Simulation summary

tetragonal LaCuSiN [P4/nmm, tetragonal]
functional: DFT-r2SCAN
absorption cross section per particle volume (C_abs/V) for a small sphere immersed in water, 400 to 700 nm: 17 μm²/μm³
absorption cross section per particle volume (C_abs/V) for a small sphere immersed in water, 700 to 1350 nm: 11 μm²/μm³

NbMo4Cr [P4/mmm]
functional: DFT-r2SCAN
absorption cross section per particle volume (C_abs/V) for a small sphere immersed in water, 400 to 700 nm: 9.5 μm²/μm³
absorption cross section per particle volume (C_abs/V) for a small sphere immersed in water, 700 to 1350 nm: 3.0 μm²/μm³

orthorhombic Ta6NbPd [Cmmm, orthorhombic]
functional: DFT-r2SCAN
absorption cross section per particle volume (C_abs/V) for a small sphere immersed in water, 400 to 700 nm: 15 μm²/μm³
absorption cross section per particle volume (C_abs/V) for a small sphere immersed in water, 700 to 1350 nm: 2.9 μm²/μm³

CaMg15In4 [P4/mmm]
functional: DFT-r2SCAN
absorption cross section per particle volume (C_abs/V) for a small sphere immersed in water, 400 to 700 nm: 7.4 μm²/μm³
absorption cross section per particle volume (C_abs/V) for a small sphere immersed in water, 700 to 1350 nm: 1.9 μm²/μm³

TiRhP [Pnma]
functional: DFT-r2SCAN
absorption cross section per particle volume (C_abs/V) for a small sphere immersed in water, 400 to 700 nm: 12 μm²/μm³
absorption cross section per particle volume (C_abs/V) for a small sphere immersed in water, 700 to 1350 nm: 3.1 μm²/μm³

monoclinic PtAu2Sn2Bi2 [C2/m, monoclinic]
functional: DFT-r2SCAN
absorption cross section per particle volume (C_abs/V) for a small sphere immersed in water, 400 to 700 nm: 10 μm²/μm³
absorption cross section per particle volume (C_abs/V) for a small sphere immersed in water, 700 to 1350 nm: 2.3 μm²/μm³

tetragonal Ti4NbMn5 [P4/mmm, tetragonal]
functional: DFT-r2SCAN
absorption cross section per particle volume (C_abs/V) for a small sphere immersed in water, 400 to 700 nm: 9.9 μm²/μm³
absorption cross section per particle volume (C_abs/V) for a small sphere immersed in water, 700 to 1350 nm: 5.2 μm²/μm³

tetragonal Ca2PtSi2 [P4/mbm, tetragonal]
functional: DFT-r2SCAN
absorption cross section per particle volume (C_abs/V) for a small sphere immersed in water, 400 to 700 nm: 11 μm²/μm³
absorption cross section per particle volume (C_abs/V) for a small sphere immersed in water, 700 to 1350 nm: 4.8 μm²/μm³

monoclinic Co3IrTe8 [C2/m, monoclinic]
functional: r2SCAN+rVV10
absorption cross section per particle volume (C_abs/V) for a small sphere immersed in water, 400 to 700 nm: 18 μm²/μm³
absorption cross section per particle volume (C_abs/V) for a small sphere immersed in water, 700 to 1350 nm: 6.5 μm²/μm³

orthorhombic MgMnB4 [Cmmm, orthorhombic]
functional: DFT-r2SCAN
absorption cross section per particle volume (C_abs/V) for a small sphere immersed in water, 400 to 700 nm: 12 μm²/μm³
absorption cross section per particle volume (C_abs/V) for a small sphere immersed in water, 700 to 1350 nm: 2.8 μm²/μm³

cubic NbNiCuAl [F-43m, cubic]
functional: DFT-r2SCAN
absorption cross section per particle volume (C_abs/V) for a small sphere immersed in water, 400 to 700 nm: 12 μm²/μm³
absorption cross section per particle volume (C_abs/V) for a small sphere immersed in water, 700 to 1350 nm: 5.0 μm²/μm³

monoclinic BiAlSe2 [C2/c, monoclinic]
functional: r2SCAN+rVV10
absorption cross section per particle volume (C_abs/V) for a small sphere immersed in water, 400 to 700 nm: 17 μm²/μm³
absorption cross section per particle volume (C_abs/V) for a small sphere immersed in water, 700 to 1350 nm: 13 μm²/μm³

HfTiPd4 [C2/m]
functional: DFT-r2SCAN
absorption cross section per particle volume (C_abs/V) for a small sphere immersed in water, 400 to 700 nm: 10 μm²/μm³
absorption cross section per particle volume (C_abs/V) for a small sphere immersed in water, 700 to 1350 nm: 6.6 μm²/μm³

tetragonal Ni9Sn2Te [P4/mmm, tetragonal]
functional: DFT-r2SCAN
absorption cross section per particle volume (C_abs/V) for a small sphere immersed in water, 400 to 700 nm: 21 μm²/μm³
absorption cross section per particle volume (C_abs/V) for a small sphere immersed in water, 700 to 1350 nm: 3.1 μm²/μm³

Hf2Al4C5 [R-3m]
functional: DFT-r2SCAN
absorption cross section per particle volume (C_abs/V) for a small sphere immersed in water, 400 to 700 nm: 16 μm²/μm³
absorption cross section per particle volume (C_abs/V) for a small sphere immersed in water, 700 to 1350 nm: 4.3 μm²/μm³

tetragonal TlCu2S2 [I4/mmm, tetragonal]
functional: DFT-r2SCAN
absorption cross section per particle volume (C_abs/V) for a small sphere immersed in water, 400 to 700 nm: 8.4 μm²/μm³
absorption cross section per particle volume (C_abs/V) for a small sphere immersed in water, 700 to 1350 nm: 12 μm²/μm³

tetragonal Pd5BiSb [P4/mmm, tetragonal]
functional: DFT-r2SCAN
absorption cross section per particle volume (C_abs/V) for a small sphere immersed in water, 400 to 700 nm: 19 μm²/μm³
absorption cross section per particle volume (C_abs/V) for a small sphere immersed in water, 700 to 1350 nm: 5.4 μm²/μm³

orthorhombic In4SnBi [Pmma, orthorhombic]
functional: DFT-r2SCAN
absorption cross section per particle volume (C_abs/V) for a small sphere immersed in water, 400 to 700 nm: 6.2 μm²/μm³
absorption cross section per particle volume (C_abs/V) for a small sphere immersed in water, 700 to 1350 nm: 1.8 μm²/μm³

orthorhombic Ta4Ge2C [Pbam, orthorhombic]
functional: DFT-r2SCAN
absorption cross section per particle volume (C_abs/V) for a small sphere immersed in water, 400 to 700 nm: 12 μm²/μm³
absorption cross section per particle volume (C_abs/V) for a small sphere immersed in water, 700 to 1350 nm: 4.9 μm²/μm³

rhombohedral Ta4C2N [R-3m, rhombohedral]
functional: DFT-r2SCAN
absorption cross section per particle volume (C_abs/V) for a small sphere immersed in water, 400 to 700 nm: 14 μm²/μm³
absorption cross section per particle volume (C_abs/V) for a small sphere immersed in water, 700 to 1350 nm: 5.8 μm²/μm³

monoclinic Ca2RuGe2 [C2/m, monoclinic]
functional: DFT-r2SCAN
absorption cross section per particle volume (C_abs/V) for a small sphere immersed in water, 400 to 700 nm: 17 μm²/μm³
absorption cross section per particle volume (C_abs/V) for a small sphere immersed in water, 700 to 1350 nm: 7.1 μm²/μm³

orthorhombic Sr3O2F [Cmcm, orthorhombic]
functional: DFT-r2SCAN
absorption cross section per particle volume (C_abs/V) for a small sphere immersed in water, 400 to 700 nm: 6.4 μm²/μm³
absorption cross section per particle volume (C_abs/V) for a small sphere immersed in water, 700 to 1350 nm: 22 μm²/μm³

tetragonal HfRh5Si [P4/mmm, tetragonal]
functional: DFT-r2SCAN
absorption cross section per particle volume (C_abs/V) for a small sphere immersed in water, 400 to 700 nm: 12 μm²/μm³
absorption cross section per particle volume (C_abs/V) for a small sphere immersed in water, 700 to 1350 nm: 4.7 μm²/μm³

VMo2Cr [Fm-3m]
functional: DFT-r2SCAN
absorption cross section per particle volume (C_abs/V) for a small sphere immersed in water, 400 to 700 nm: 9.0 μm²/μm³
absorption cross section per particle volume (C_abs/V) for a small sphere immersed in water, 700 to 1350 nm: 3.7 μm²/μm³

WMoB2 [I41md]
functional: DFT-r2SCAN
absorption cross section per particle volume (C_abs/V) for a small sphere immersed in water, 400 to 700 nm: 13 μm²/μm³
absorption cross section per particle volume (C_abs/V) for a small sphere immersed in water, 700 to 1350 nm: 3.6 μm²/μm³

orthorhombic Pt2ZrSi [Cmcm, orthorhombic]
functional: DFT-r2SCAN
absorption cross section per particle volume (C_abs/V) for a small sphere immersed in water, 400 to 700 nm: 9.8 μm²/μm³
absorption cross section per particle volume (C_abs/V) for a small sphere immersed in water, 700 to 1350 nm: 4.1 μm²/μm³

Pt12AgSn3 [P4/mmm]
functional: DFT-r2SCAN
absorption cross section per particle volume (C_abs/V) for a small sphere immersed in water, 400 to 700 nm: 12 μm²/μm³
absorption cross section per particle volume (C_abs/V) for a small sphere immersed in water, 700 to 1350 nm: 2.8 μm²/μm³

Sr3Ag2Zn9 [Immm]
functional: DFT-r2SCAN
absorption cross section per particle volume (C_abs/V) for a small sphere immersed in water, 400 to 700 nm: 19 μm²/μm³
absorption cross section per particle volume (C_abs/V) for a small sphere immersed in water, 700 to 1350 nm: 3.6 μm²/μm³

tetragonal Sr2Ru2GeSi [P4mm, tetragonal]
functional: DFT-r2SCAN
absorption cross section per particle volume (C_abs/V) for a small sphere immersed in water, 400 to 700 nm: 19 μm²/μm³
absorption cross section per particle volume (C_abs/V) for a small sphere immersed in water, 700 to 1350 nm: 7.7 μm²/μm³

monoclinic Ag7Zn4Al [C2/m, monoclinic]
functional: DFT-r2SCAN
absorption cross section per particle volume (C_abs/V) for a small sphere immersed in water, 400 to 700 nm: 20 μm²/μm³
absorption cross section per particle volume (C_abs/V) for a small sphere immersed in water, 700 to 1350 nm: 1.6 μm²/μm³

trigonal Ni2RuRh2 [P-3m1, trigonal]
functional: DFT-r2SCAN
absorption cross section per particle volume (C_abs/V) for a small sphere immersed in water, 400 to 700 nm: 7.2 μm²/μm³
absorption cross section per particle volume (C_abs/V) for a small sphere immersed in water, 700 to 1350 nm: 1.6 μm²/μm³

tetragonal Sr2La4Sn3O2 [I4/mmm, tetragonal]
functional: DFT-r2SCAN
absorption cross section per particle volume (C_abs/V) for a small sphere immersed in water, 400 to 700 nm: 17 μm²/μm³
absorption cross section per particle volume (C_abs/V) for a small sphere immersed in water, 700 to 1350 nm: 6.6 μm²/μm³